DFT results

We ran r²SCAN on LiPd2GaO6 (space group C2/m) and found that its atomic volume is 11 Å3/atom. When K2Ni2Te2F (space group I4/mmm) is calculated with HSE, the computed energy band gap is 0.0 eV.